{"formula": "TlNa", "sg": "#63", "case": "r2SCAN structure, axes c < b < a", "xc": "LAK", "mean Fermi velocity v_F [×10⁵ m/s]": 7.77}
{"formula": "rhombohedral AlF3", "case": "Ni interstitial defect (Ni_i)", "xc": "r²SCAN with HSE06 band edges", "remark": "a lower state may be missing; an unsure finite-size correction; such peaks were too low in GaN", "luminescence band maximum for radiative capture of an electron by the defect with charge +2 [eV]": 3.45}
{"formula": "bare molybdenum(110)", "case": "reaction MoO2(acac)2 → MoO(acac)2* + O* (MoO2(acac)2 = bis(acetylacetonato)dioxomolybdenum) at a full inhibitor layer of acetylacetone (enol) (bound by Hacac → C5H7O2* + ½ H2; 3.3 per nm²), 1.54 nm² cell, gas at 10 Pa", "xc": "transition-state theory on rev-vdW-DF2//r²SCAN+rVV10", "remark": "not checked against measurements; from a constrained structure, not a true saddle; the inhibitors move aside, over an unknown barrier; the product can fall back, so it assumes a further step that takes 1 s; the top may be a constrained point on the way into the layer; with estimated vibrations", "base-10 logarithm of the per-site net rate in s⁻¹ at 150 °C, assuming no competing reactions": -15.8, "base-10 logarithm of the per-site net rate in s⁻¹ at 250 °C, assuming no competing reactions": -16.4, "base-10 logarithm of the per-site net rate in s⁻¹ at 350 °C, assuming no competing reactions": -16.7}
{"formula": "WAl5", "sg": "#182", "case": "atomic site-swapping disorder, long-range order parameter -0.01, where 1 is ordered and 0 random, atoms at rest, averaged over directions", "xc": "PBEsol + Kubo-Greenwood", "remark": "not checked against measurements; a cell changed shape, which a film might not allow", "electrical resistivity in the T → 0 limit [uOhm cm]": 108}
{"formula": "glassy GeO2", "case": "reaction Ge-O + HF → Ge-F + H-O of one molecule with one Ge-O bond, at one 1.76 Å bond picked as typical, with the attacked Ge bonded to O at 1.75, O at 1.76, O at 1.77 and O at 1.77 Å, and the leaving O to 2 Ge at an angle of 126° to the bond", "xc": "r²SCAN on r²SCAN+rVV10 geometries", "remark": "barely checked against measurements; a learned potential made the glass; probably about 0.2 eV too low, to judge by coupled cluster on molecules; the attacked bond doesn't fully break", "TS energy (relative to the isolated molecule and bare glass) [eV]": 0.56, "ΔE‡ relative to the molecule's lowest minimum beside the bond [eV]": 1.02}
{"formula": "Ru(C4H6)⁻ formation from gaseous Ru(C6H6)(C4H6) by electron-induced dipolar dissociation with loss of C6H6⁺", "case": "ligand: butadiene", "xc": "PBE0-D3(BJ)//ωB97X-D3(BJ)", "remark": "not checked against measurements", "reaction threshold energy from thermochemistry at 0 K [eV]": 11.66}
{"formula": "(111) face of bare copper", "case": "ordered monolayer of the alkyne C12H5F17 (R-C≡CH → RCC* + ½ H2, R = 1H,1H,2H,2H-perfluorodecyl), 3.64 molecules per nm², 2 per cell", "xc": "rev-vdW-DF2", "remark": "this kind of calculation missed its lab check; such tilts were far too large", "mean chain tilt from the substrate normal [°]": 31.5}
{"formula": "neutral P atom interacting with a neutral Sn atom in vacuum", "case": "lowest electronic state found, relative to the separate atoms", "xc": "scalar-relativistic ωB97M-V", "remark": "not checked against measurements", "E_int at R = 0.6 Å [eV]": 817.8, "E_int at R = 0.7 Å [eV]": 498.4, "E_int at R = 0.8 Å [eV]": 300.4, "E_int at R = 0.9 Å [eV]": 185.0, "E_int at R = 1 Å [eV]": 117.6, "E_int at R = 1.1 Å [eV]": 76.89}
{"formula": "SiH4* dissociation to SiH3* + H* over the Ru/Si-terminated CsCl-type RuSi(110) slab", "xc": "harmonic transition-state theory on RPBE//rev-vdW-DF2", "remark": "it probably has a faster way to split", "log10 of the forward rate constant in s⁻¹ at 200 °C": 9.6, "log10 of the forward rate constant in s⁻¹ at 300 °C": 10.3, "log10 of the forward rate constant in s⁻¹ at 400 °C": 10.8, "log10 of the backward rate constant in site⁻¹ s⁻¹ at 300 °C and unit coverages": 10.0, "log10 of the reaction probability per gas-surface collision at 300 °C": 0.0}
{"formula": "Ru2Si", "sg": "Pnma", "case": "free-standing 0.45 nm diameter [010] nanowire, 5 atoms per repeat, as Ru3Si2, 300 K, current along the wire", "xc": "DFT (r2SCAN)", "remark": "not checked against measurements; magnetic here, unlike the bulk, perhaps spuriously; a lower magnetic state may have been missed", "conductance in the ballistic limit (Fermi energy shifted by -0.2 eV) [G₀]": 1.05, "conductance in the ballistic limit (Fermi energy shifted by -0.1 eV) [G₀]": 1.48, "conductance in the ballistic limit (Fermi energy shifted by +0.1 eV) [G₀]": 1.78, "conductance in the ballistic limit (Fermi energy shifted by +0.2 eV) [G₀]": 2.10}
{"formula": "gas-phase ion-pair formation e⁻ + HfCl3(OEt) → HfCl3⁻ + OEt⁺ (rearranged) + e⁻", "xc": "r²SCAN-D4//ωB97X-D3(BJ)", "remark": "not checked against measurements", "reaction threshold energy from thermochemistry at 0 K [eV]": 10.52}
{"formula": "Cu2O(100) with 5.6 bridging OH per 100 Å² (model for the native oxide on copper)", "case": "MoCl5 adsorbed on a full inhibitor layer of ethanol (bound by EtOH + OH* → C2H5O* + H2O; 5.6 per nm²), 1.43 nm² cell", "xc": "transition-state theory on rev-vdW-DF2//r²SCAN+rVV10", "remark": "not checked against measurements; the adsorbed precursor is ionized, so this holds only at about one per cell; with estimated vibrations", "Arrhenius parameter E_a of molecular desorption at 400 °C [eV]": 0.70, "decadic logarithm of the molecular desorption rate constant in s⁻¹ at 250 °C": 9.7, "decadic logarithm of the molecular desorption rate constant in s⁻¹ at 400 °C": 11.3, "decadic logarithm of the molecular desorption rate constant in s⁻¹ at 550 °C": 12.2}
{"formula": "amorphous InGaZnO_x (In/Ga/Zn molar ratio 1/1/4)", "case": "Zn atom (neighbours O at 1.91, 1.99 and 2.06 Å; H at 1.69 Å; nearest metal Zn at 2.89 Å; 1.69 Å from the defect) at an O vacancy holding one H (charge +1; as H on metal; the missing O was bonded to 1 In and 3 Zn; nearest metals Zn at 1.7 Å, Zn at 1.9 Å, In at 2.2 Å, Zn at 2.5 Å and Ga at 3.6 Å)", "xc": "HSE06 ΔSCF on r²SCAN geometries", "remark": "not checked against measurements; a learned potential made the glass; without the cell's charged background, about 0.2 eV higher per unit of positive charge", "E_B(Zn 2p) − ⟨E_B(Zn 2p, defect-free film)⟩ [eV]": 0.63}
{"formula": "neutral Ni atom interacting with a neutral Cs atom in vacuum", "case": "lowest electronic state found, relative to the separate atoms", "xc": "scalar-relativistic LDA", "remark": "not checked against measurements", "E_int at R = 2.2 Å [eV]": -2.171}
{"formula": "short-circuited IrO2(100)/Pca2_1-Hf0.5Zr0.5O2(001)/IrO2(100) heterostructure with each electrode terminated by its O plane", "case": "8 cation planes thick, ordered alloy, rutile IrO2 strained to fit the film, abrupt single-domain model, polarization counted from cubic fluorite, polarized from bottom to top, with one O vacancy in the outermost layer at the top interface, one per 79 Å², neutral cell, planes counted from the interface that the polarization points away from", "xc": "r²SCAN+rVV10", "remark": "not checked against measurements; the film became distorted at an interface", "defect-induced band shift in cation layer 1 with respect to the Fermi level [eV]": -0.02, "defect-induced band shift in cation layer 2 with respect to the Fermi level [eV]": -0.02, "defect-induced band shift in cation layer 3 with respect to the Fermi level [eV]": -0.03, "defect-induced band shift in cation layer 4 with respect to the Fermi level [eV]": -0.05, "defect-induced band shift in cation layer 5 with respect to the Fermi level [eV]": -0.06, "defect-induced band shift in cation layer 6 with respect to the Fermi level [eV]": -0.08}
{"formula": "O-precovered Rh(111) (11.9 × 10¹⁴ O cm⁻²): O2* → 2 O*", "case": "1.01 nm² cell", "xc": "RPBE//rev-vdW-DF2", "remark": "any barrier to entering the layer is left out", "transition-state energy relative to the gas-phase reactant [eV]": 1.00}
{"formula": "Al2Au", "sg": "#225", "case": "C interstitial defect (C_i)", "xc": "PBEsol + defect scattering theory", "remark": "not checked against measurements; spin-orbit coupling would change it", "residual resistivity per atomic percent in the dilute limit [μΩ cm per at.%]": 16.7}
{"formula": "sublimation Al2(C6H11O)2Cl4(s) → Al2(C6H11O)2Cl4(g) (C6H11O has SMILES [O-]C1CCCCC1)", "case": "molecular crystal, space group P-1, 1 formula unit per primitive cell", "xc": "rev-vdW-DF2", "remark": "this method missed its lab check on differences between like compounds; this functional's sublimation energies depend on the pseudopotentials", "E_sub (no ZPE or thermal corrections) [kJ mol⁻¹]": 145.6, "molar sublimation enthalpy Δ_subH_m(298 K) [kJ mol⁻¹]": 142.0, "E_coh (relative to isolated molecules at the in-crystal geometry) [kJ mol⁻¹]": 150.4, "energy change on relaxing an isolated molecule from its crystal geometry [kJ mol⁻¹]": -4.8}
{"formula": "an O vacancy near the interface of Al2O3 on GaN(0001)", "case": "3.8 Å into the amorphous Al2O3 from interface 2, the N face, (000-1), of GaN against Al2O3, at a site bonded to 4 Al, Fermi level at the VBM of GaN, against O2 molecules", "xc": "DFT (r2SCAN)", "remark": "one site in one model; not converged with the cell's size; a lower structure may be missing; not checked against measurements", "E_form(q = +2) [eV]": 1.34}
{"formula": "gas-phase EI fragmentation AsH2(NH2) + e⁻ → [AsH(NH2)]⁺ + H + 2e⁻", "xc": "PBE0-D3(BJ)//ωB97X-D3(BJ)", "remark": "not checked against measurements", "reaction threshold energy from thermochemistry at 0 K [eV]": 10.24}
{"formula": "solid Si3O2Cl8 (SMILES Cl[Si](Cl)(Cl)O[Si](Cl)(Cl)O[Si](Cl)(Cl)Cl)", "case": "molecular crystal, space group Pnma, 4 formula units per primitive cell", "xc": "r²SCAN+rVV10//rev-vdW-DF2", "remark": "the same calculation in rev-vdW-DF2 missed its lab check on differences between like compounds", "E_sub (no ZPE or thermal corrections) [kJ mol⁻¹]": 92.7, "molar sublimation enthalpy Δ_subH_m(298 K) [kJ mol⁻¹]": 87.8}
{"formula": "F-43m SiGe host with nitrogen incorporated at 1.56% of the germanium lattice positions (3.7×10²⁰ cm⁻³)", "case": "ordered alloy, periodic array of neutral dopants, at the undoped r2SCAN lattice, site symmetry 3m, no spin-orbit coupling", "xc": "TASK on r²SCAN geometries", "remark": "not checked against measurements", "folding-corrected conduction band slope dE/dk relative to the undoped band's, at the energy one electron per dopant would fill up to": 0.76, "spectral weight of the unfolded conduction band at the level corresponding to one electron per dopant [%]": 56, "contribution of nitrogen orbitals to the conduction band at the hypothetical Fermi surface for one electron per dopant [%]": 1.4, "projected weight of the undoped conduction band on the atom to be replaced, at the level one electron per dopant would reach [%]": 0.8}
{"formula": "the reaction CH3CCH* → CH3CC* + H* on Si-terminated Mo3Si(110)", "xc": "harmonic transition-state theory on optB88-vdW//rev-vdW-DF2", "remark": "the same calculation in rev-vdW-DF2 missed its lab check on barriers", "log10 of the forward rate constant in s⁻¹ at 200 °C": 2.9, "log10 of the forward rate constant in s⁻¹ at 300 °C": 4.7, "log10 of the forward rate constant in s⁻¹ at 400 °C": 6.0, "log10 of the backward rate constant in site⁻¹ s⁻¹ at 300 °C and unit coverages": 9.9, "log10 of the reaction probability per gas-surface collision at 300 °C": 0.0}
{"formula": "Ni2HfSb", "sg": "P63/mmc", "case": "r2SCAN structure", "xc": "LAK + Boltzmann transport with a constant mean free path", "remark": "the same calculation in r2SCAN missed its lab check; so anisotropic that a polycrystal's value can lie far from the mean", "ordinary R_H at 295 K (H ∥ a, low-field limit, negative if electron-like) [×10⁻¹⁰ m³/C]": 2.91, "ordinary weak-field Hall coefficient at 295 K with the field along the c axis (negative for electron-like carriers) [×10⁻¹⁰ m³/C]": 5.00, "directional mean of the ordinary Hall coefficient for ω_cτ ≪ 1 at 295 K (R_H < 0 for electrons) [×10⁻¹⁰ m³/C]": 3.61}